DFT results

| crystal | space group | method | ρ_calc [g/cm^3] | ΔE vs. competing phases [meV per atom] | energy of cohesion [eV per atom] |
|---|---|---|---|---|---|
| HfSn₂O₆ | #136 | DFT (r2SCAN) | 7.69 | 34 | 5.80 |